Ga3As2Sb (space group Cmc21), (110) surface, 4.0 Å film / DFT (PBEsol) / electron affinity (EA): 3.72 eV